## Ba2 Cu3 Fe1 Ga10 in No. 8
r²SCAN results
remark: doubtful: it includes the strain energy of another functional's geometry
energy of mixing from BaFe2Ga5 and BaCu2Ga5 in the Immm structure: 8.432 meV/atom